Relaxed structures from a DFT study of Si on P's site at the P core of the 30° Shockley partial in InP (F-43m)

They can include metastable forms and reference structures, such as a clean host or a free molecule. Learned potentials proposed many of the starting structures, and made any amorphous part.

The defect in the dipole's cell (In288P287Si, charge -1), relaxed in r2SCAN:
576
Lattice="22.3452 -20.4671 0.9988 21.172 20.4671 -0.9253 0 0 16.707" pbc="T T T"
P 13.005 9.788 -0.403
In 27.55 7.217 -0.256
P 27.514 9.772 -0.257
In 15.432 10.629 -0.273
In 29.909 10.641 -0.342
P 17.899 6.39 -0.227
P 25.144 6.372 -0.196
In 20.316 7.228 -0.192
P 20.286 9.783 -0.206
In 22.699 10.629 -0.202
P 15.467 13.192 -0.247
P 22.7 13.183 -0.161
In 17.891 14.043 -0.17
In 25.105 14.035 -0.196
In 25.219 3.818 -0.135
P 17.967 16.6 -0.075
P 25.13 16.586 -0.112
In 20.391 17.472 -0.053
In 15.857 0.444 0.03
In 22.938 0.415 0.024
P 13.525 -0.48 0.135
In 27.996 -2.98 0.236
In 13.543 -3.032 0.288
P 30.529 -7.226 0.392
P 32.976 -3.74 0.369
In 11.177 -6.574 0.478
In 32.949 -6.32 0.485
P 11.227 -4.063 0.483
P 8.737 -7.287 0.62
In 6.349 -3.012 0.738
In 35.417 -2.927 0.85
P 6.404 -0.465 0.873
In 4.083 0.479 0.999
P 42.964 -0.438 1.104
In 40.571 0.425 1.17
P 4.414 3.014 1.234
P 35.619 -0.395 1.281
In 6.893 3.83 1.342
P 6.915 6.409 1.405
In 35.926 3.885 1.519
P 9.977 -0.654 1.605
P 35.97 6.437 1.558
In 9.357 7.199 1.63
P 11.924 2.934 1.719
P 33.52 3.126 1.689
In 31.147 7.285 1.702
P 31.131 9.83 1.73
In 11.793 10.675 1.666
In 14.316 3.827 1.838
P 14.251 6.387 1.766
P 28.763 6.384 1.827
P 16.657 9.79 1.825
In 26.313 10.626 1.839
In 28.826 3.824 1.888
P 21.527 6.377 1.904
In 16.67 7.231 1.851
In 23.937 7.223 1.893
P 23.905 9.778 1.883
In 19.076 10.635 1.881
P 19.094 13.193 1.921
P 26.307 13.18 1.876
In 21.508 14.048 1.937
P 31.263 -0.454 1.978
P 19.187 2.978 1.954
P 26.428 2.969 1.957
In 21.598 3.822 1.969
P 21.569 16.604 2.031
In 23.982 17.476 2.003
P 24.174 -0.441 2.11
In 12.228 0.419 2.129
In 19.343 0.428 2.133
In 26.575 0.414 2.072
P 16.944 -0.424 2.183
P 19.529 -17.482 2.299
In 21.939 -16.621 2.253
P 22.009 -14.061 2.337
In 24.43 -13.216 2.347
In 21.995 -6.392 2.34
P 21.927 -3.837 2.263
In 17.096 -2.977 2.297
In 24.34 -2.992 2.271
In 33.508 0.659 2.333
In 17.201 -13.193 2.398
P 24.447 -10.653 2.374
P 17.202 -10.638 2.425
In 19.611 -9.794 2.376
In 26.869 -9.807 2.421
P 19.582 -7.237 2.357
P 26.855 -7.246 2.387
In 14.749 -6.401 2.445
P 14.704 -3.846 2.405
P 29.232 -3.838 2.358
In 31.652 -2.952 2.395
In 29.279 -6.396 2.462
In 9.963 -3.1 2.463
P 31.729 -10.684 2.562
In 12.375 -9.82 2.565
P 12.356 -7.271 2.606
P 34.164 -7.215 2.6
In 7.534 -6.43 2.717
In 36.598 -6.398 2.829
P 7.558 -3.885 2.784
In 7.825 0.459 2.795
P 36.66 -3.838 2.921
In 39.107 -3.007 3.019
P 2.981 -0.435 3.103
P 39.371 -0.458 3.239
In 0.595 0.438 3.164
In 36.981 0.374 3.351
Si 8.152 2.93 3.399
P 37.097 2.958 3.571
In 10.581 3.713 3.747
P 10.61 6.317 3.729
In 34.775 7.268 3.663
In 32.379 3.985 3.805
P 32.345 6.513 3.794
In 13.003 7.227 3.834
P 13.014 9.801 3.773
In 29.926 10.657 3.83
In 27.557 7.235 3.916
P 27.525 9.791 3.918
In 15.435 10.645 3.903
P 15.459 13.207 3.93
P 15.532 2.976 3.974
P 30.035 2.966 3.963
In 17.954 3.818 4.028
In 25.218 3.822 4.038
P 17.89 6.376 3.952
P 25.153 6.379 3.979
In 20.307 7.222 3.987
P 20.287 9.78 3.971
In 22.7 10.631 3.975
P 22.712 13.189 4.014
In 17.884 14.046 4.012
In 25.122 14.046 3.979
In 30.122 0.386 4.106
P 22.817 2.971 4.064
P 17.946 16.603 4.115
P 25.181 16.602 4.064
In 20.368 17.468 4.128
P 27.731 -0.452 4.198
P 20.58 -0.436 4.207
In 15.651 0.431 4.232
In 22.974 0.419 4.189
P 23.134 -17.472 4.337
In 25.568 -16.625 4.344
In 20.717 -2.988 4.345
In 18.317 -16.629 4.396
P 25.637 -14.061 4.436
In 20.8 -13.211 4.43
P 23.207 -7.243 4.436
In 18.376 -6.393 4.447
P 18.316 -3.839 4.377
P 25.562 -3.845 4.379
In 27.983 -2.995 4.42
P 13.214 -0.43 4.359
P 18.39 -14.065 4.473
In 28.069 -13.218 4.504
P 20.814 -10.649 4.462
P 28.092 -10.648 4.52
In 16.002 -9.798 4.525
In 23.23 -9.803 4.458
P 15.974 -7.247 4.516
In 25.627 -6.402 4.464
P 32.99 -3.729 4.544
In 13.469 -2.977 4.47
P 13.602 -10.657 4.62
In 30.52 -9.799 4.631
P 30.533 -7.222 4.569
In 11.112 -6.355 4.667
In 32.953 -6.313 4.66
P 11.055 -3.767 4.68
P 8.733 -7.259 4.795
In 6.42 -3.002 4.922
In 35.457 -2.97 5.021
P 6.718 -0.464 4.999
In 4.297 0.432 5.149
In 33.594 0.652 5.131
P 42.884 -0.441 5.293
In 40.496 0.429 5.373
P 4.423 2.985 5.439
P 35.841 -0.471 5.484
In 6.886 3.802 5.452
P 6.923 6.38 5.605
In 35.952 3.894 5.676
P 35.979 6.443 5.739
In 9.359 7.194 5.774
In 11.792 10.673 5.839
P 11.869 2.902 5.934
P 33.565 3.103 5.862
P 14.236 6.366 5.946
In 31.14 7.296 5.9
P 31.129 9.839 5.911
In 14.282 3.8 6.045
In 28.815 3.83 6.03
P 28.758 6.389 5.999
In 16.658 7.219 6.028
P 16.652 9.781 5.998
In 26.312 10.62 6.016
P 19.194 2.977 6.129
P 26.418 2.969 6.131
In 21.604 3.822 6.145
P 21.529 6.377 6.08
In 23.939 7.22 6.067
P 23.904 9.775 6.06
In 19.072 10.628 6.057
P 19.095 13.187 6.093
P 26.3 13.172 6.059
In 21.51 14.045 6.108
P 31.47 -0.382 6.181
P 21.572 16.602 6.197
In 23.982 17.48 6.161
P 16.965 -0.434 6.277
P 24.147 -0.445 6.302
In 19.359 0.427 6.267
In 26.537 0.415 6.272
In 21.924 -16.618 6.429
P 21.923 -3.839 6.448
P 19.511 -17.48 6.475
P 22.003 -14.058 6.513
In 24.423 -13.206 6.518
P 24.448 -10.644 6.549
P 19.581 -7.236 6.541
In 21.993 -6.394 6.52
P 14.707 -3.855 6.528
P 29.259 -3.815 6.531
In 17.097 -2.985 6.452
In 24.336 -2.995 6.452
In 17.209 -13.19 6.573
P 17.204 -10.635 6.609
In 19.613 -9.793 6.556
In 26.872 -9.798 6.597
P 26.865 -7.235 6.563
In 14.756 -6.409 6.601
In 29.291 -6.379 6.637
In 31.681 -2.908 6.571
In 12.105 0.421 6.56
P 31.728 -10.689 6.737
In 12.375 -9.824 6.7
P 12.359 -7.276 6.693
P 34.161 -7.217 6.778
In 7.53 -6.454 6.907
In 9.923 -3.092 6.909
In 36.594 -6.401 7.019
P 7.53 -3.914 7.003
P 36.647 -3.844 7.129
In 39.086 -2.993 7.209
P 2.996 -0.428 7.198
In 7.668 0.453 7.216
In 0.606 0.437 7.285
P 39.311 -0.441 7.463
In 36.92 0.452 7.606
P 8.078 2.969 7.606
P 9.928 -0.62 7.733
P 37.098 3.008 7.761
In 34.762 7.279 7.839
In 10.549 3.735 7.936
P 10.572 6.319 7.905
P 13.004 9.788 7.948
In 32.365 3.901 7.952
P 32.354 6.455 7.96
In 12.99 7.212 8.008
In 29.91 10.64 8.013
P 29.999 2.999 8.128
P 17.898 6.39 8.128
In 27.551 7.217 8.098
P 20.287 9.784 8.148
P 27.515 9.773 8.097
In 15.431 10.629 8.079
P 15.466 13.192 8.106
In 30.178 0.452 8.211
P 15.568 2.978 8.151
P 22.813 2.968 8.245
In 17.975 3.838 8.203
In 25.219 3.818 8.219
P 25.144 6.373 8.158
In 20.315 7.228 8.163
In 22.7 10.63 8.152
P 22.701 13.185 8.193
In 17.89 14.042 8.184
In 25.108 14.037 8.156
P 25.131 16.59 8.242
P 27.784 -0.435 8.344
P 17.964 16.599 8.279
In 20.388 17.47 8.302
P 20.534 -0.432 8.392
In 15.857 0.444 8.386
In 22.938 0.415 8.377
P 23.12 -17.474 8.512
In 25.544 -16.617 8.507
In 20.7 -2.984 8.522
P 13.521 -0.479 8.488
In 18.329 -16.619 8.582
P 25.629 -14.056 8.606
In 20.803 -13.207 8.609
P 20.819 -10.647 8.639
In 23.234 -9.8 8.635
P 23.215 -7.24 8.611
In 18.362 -6.389 8.626
In 25.633 -6.394 8.638
P 18.293 -3.832 8.556
P 25.575 -3.837 8.553
In 13.547 -3.032 8.642
In 27.996 -2.98 8.589
P 18.394 -14.058 8.652
In 28.06 -13.214 8.671
P 28.087 -10.647 8.698
In 15.986 -9.794 8.702
P 15.955 -7.238 8.696
P 30.528 -7.228 8.747
P 32.975 -3.741 8.724
P 13.576 -10.631 8.796
In 30.517 -9.804 8.804
In 11.177 -6.565 8.833
In 32.948 -6.322 8.838
P 11.225 -4.05 8.839
P 8.74 -7.288 8.976
In 6.348 -3.002 9.092
In 35.416 -2.928 9.204
P 6.394 -0.442 9.226
In 4.061 0.47 9.352
P 42.958 -0.44 9.461
In 40.566 0.425 9.526
P 35.62 -0.395 9.635
P 4.401 3.006 9.606
In 6.86 3.831 9.67
P 6.917 6.392 9.78
In 35.925 3.884 9.871
P 35.969 6.436 9.91
P 9.973 -0.635 9.978
P 33.52 3.125 10.042
In 9.357 7.199 9.969
In 11.792 10.669 10.018
P 11.892 2.923 10.074
P 14.243 6.383 10.118
In 31.148 7.284 10.055
P 31.133 9.829 10.084
In 14.3 3.824 10.2
In 28.828 3.824 10.241
P 28.764 6.384 10.18
In 16.666 7.227 10.205
In 23.938 7.224 10.247
P 16.654 9.786 10.178
P 23.906 9.779 10.237
In 19.073 10.633 10.235
In 26.314 10.627 10.193
P 26.307 13.182 10.23
P 31.263 -0.455 10.332
P 19.189 2.976 10.311
P 26.429 2.969 10.31
In 21.6 3.823 10.324
P 21.527 6.378 10.258
P 19.093 13.191 10.275
In 21.508 14.046 10.291
In 26.575 0.414 10.424
P 21.568 16.603 10.385
In 23.98 17.472 10.357
P 16.947 -0.427 10.536
P 24.174 -0.44 10.462
In 12.242 0.413 10.492
In 19.346 0.427 10.487
In 21.926 -16.618 10.611
P 21.927 -3.836 10.614
In 17.101 -2.98 10.65
In 24.34 -2.991 10.623
P 19.52 -17.482 10.656
P 22.002 -14.059 10.692
In 17.2 -13.194 10.75
In 24.421 -13.21 10.697
P 24.443 -10.649 10.728
In 19.61 -9.794 10.727
P 19.583 -7.237 10.709
P 26.853 -7.242 10.741
In 21.995 -6.392 10.691
P 29.231 -3.838 10.711
In 31.652 -2.952 10.748
In 33.508 0.659 10.686
P 17.202 -10.639 10.778
In 26.864 -9.801 10.774
In 14.753 -6.404 10.797
In 29.278 -6.397 10.815
P 14.709 -3.848 10.756
In 9.962 -3.099 10.822
P 31.725 -10.688 10.917
In 12.377 -9.821 10.917
P 12.359 -7.272 10.956
P 34.162 -7.22 10.955
In 7.535 -6.433 11.07
P 7.56 -3.884 11.131
In 36.596 -6.401 11.183
In 7.821 0.434 11.156
P 36.658 -3.841 11.275
In 39.105 -3.009 11.374
P 2.974 -0.438 11.461
In 0.587 0.437 11.52
P 39.368 -0.46 11.595
In 36.978 0.372 11.706
P 8.135 2.93 11.737
P 37.093 2.958 11.925
In 34.775 7.266 12.016
In 10.593 3.72 12.106
P 10.582 6.307 12.084
P 32.345 6.512 12.148
P 13.004 9.785 12.127
In 32.379 3.984 12.159
In 12.997 7.209 12.189
In 29.928 10.655 12.183
P 15.528 2.971 12.325
P 30.035 2.966 12.317
P 17.888 6.375 12.306
P 25.154 6.379 12.332
In 20.307 7.222 12.341
In 27.558 7.235 12.27
P 20.287 9.781 12.324
P 27.526 9.79 12.272
In 15.428 10.635 12.257
In 22.701 10.634 12.329
P 15.455 13.199 12.284
In 25.127 14.053 12.333
P 22.82 2.971 12.417
In 17.953 3.817 12.382
In 25.221 3.822 12.391
P 22.717 13.193 12.368
In 17.88 14.041 12.366
P 25.192 16.614 12.417
In 22.976 0.419 12.542
In 30.122 0.386 12.46
P 17.945 16.599 12.469
In 20.366 17.465 12.483
P 27.731 -0.451 12.551
P 20.583 -0.438 12.56
In 15.659 0.426 12.587
P 23.126 -17.472 12.693
In 25.55 -16.613 12.7
P 18.318 -3.841 12.731
P 25.561 -3.841 12.732
In 20.719 -2.989 12.699
P 13.223 -0.437 12.716
In 18.31 -16.628 12.752
P 18.386 -14.064 12.827
P 25.626 -14.053 12.791
In 20.795 -13.208 12.784
P 20.81 -10.647 12.816
In 23.225 -9.799 12.811
P 23.205 -7.24 12.789
In 18.378 -6.394 12.801
In 25.624 -6.396 12.816
In 13.476 -2.986 12.823
In 27.982 -2.994 12.774
In 28.054 -13.207 12.858
P 28.088 -10.642 12.873
In 16.003 -9.8 12.878
P 15.976 -7.248 12.869
P 30.532 -7.224 12.923
P 32.989 -3.731 12.898
P 13.604 -10.658 12.972
In 30.518 -9.8 12.985
In 11.116 -6.363 13.018
In 32.952 -6.315 13.014
P 11.06 -3.775 13.029
P 8.735 -7.261 13.147
In 6.436 -2.993 13.263
In 35.456 -2.972 13.375
P 6.74 -0.438 13.353
In 4.297 0.431 13.497
In 33.594 0.652 13.485
P 42.882 -0.443 13.65
In 40.493 0.428 13.728
P 35.839 -0.473 13.839
P 4.443 2.986 13.769
In 6.888 3.816 13.818
P 6.928 6.383 13.94
In 35.951 3.894 14.032
P 35.977 6.443 14.094
In 9.362 7.199 14.147
P 33.563 3.103 14.216
In 11.792 10.671 14.196
P 11.842 2.887 14.286
P 14.229 6.359 14.301
In 31.14 7.296 14.254
P 31.129 9.838 14.265
In 14.271 3.792 14.389
In 28.815 3.83 14.383
P 21.529 6.376 14.432
P 28.758 6.389 14.353
In 16.655 7.215 14.381
In 23.94 7.221 14.42
P 16.649 9.777 14.352
P 23.904 9.776 14.413
In 19.07 10.626 14.41
In 26.312 10.62 14.369
P 19.096 13.185 14.446
P 26.3 13.172 14.412
P 31.469 -0.382 14.534
P 19.198 2.975 14.478
P 26.419 2.97 14.485
In 21.607 3.822 14.496
In 21.51 14.046 14.462
P 21.577 16.604 14.549
In 23.988 17.483 14.515
P 16.97 -0.437 14.632
In 19.363 0.425 14.62
In 26.538 0.415 14.626
P 24.147 -0.444 14.656
P 19.507 -17.48 14.829
In 21.917 -16.615 14.784
P 21.923 -3.838 14.803
In 17.099 -2.988 14.806
In 24.336 -2.994 14.807
P 21.998 -14.056 14.867
In 17.207 -13.189 14.929
In 24.415 -13.199 14.876
P 24.444 -10.638 14.901
In 19.611 -9.792 14.911
In 26.866 -9.788 14.949
P 19.58 -7.236 14.896
P 26.863 -7.227 14.914
In 21.992 -6.393 14.876
P 14.709 -3.858 14.884
P 29.258 -3.814 14.884
In 31.681 -2.907 14.924
In 12.102 0.399 14.912
P 17.203 -10.635 14.964
P 12.361 -7.282 15.045
In 14.757 -6.412 14.955
In 29.29 -6.378 14.991
P 31.727 -10.688 15.092
In 12.377 -9.829 15.052
P 34.16 -7.22 15.132
In 7.529 -6.454 15.257
P 7.53 -3.912 15.348
In 9.929 -3.109 15.257
In 36.594 -6.403 15.373
P 36.647 -3.845 15.482
In 39.086 -2.994 15.563
P 3.009 -0.424 15.551
In 0.615 0.438 15.635
In 7.686 0.454 15.591
P 39.311 -0.442 15.818
P 8.083 2.973 15.92
In 36.92 0.453 15.96
P 9.938 -0.643 16.072
P 37.098 3.008 16.115
In 34.762 7.28 16.194
In 10.555 3.733 16.311
In 32.365 3.902 16.307
P 10.573 6.318 16.267
P 32.353 6.456 16.314
In 12.991 7.212 16.369
P 15.572 2.978 16.49
P 29.998 3 16.482
In 17.977 3.837 16.548
In 30.177 0.452 16.564
P 22.814 2.968 16.598
P 20.534 -0.432 16.747
P 27.783 -0.435 16.698
P 23.131 -17.472 16.853
In 18.329 -16.619 16.937
In 25.558 -16.615 16.859
P 18.292 -3.831 16.912
P 25.575 -3.836 16.907
In 20.699 -2.984 16.877
P 18.393 -14.058 17.007
P 25.632 -14.053 16.952
In 20.802 -13.206 16.966
In 28.06 -13.207 17.022
P 20.819 -10.646 16.994
P 28.087 -10.64 17.039
In 23.234 -9.799 16.992
P 23.215 -7.24 16.967
In 18.361 -6.388 16.981
In 25.633 -6.393 16.994
In 15.985 -9.794 17.057
P 15.954 -7.237 17.052
P 13.575 -10.63 17.152
In 30.518 -9.802 17.162
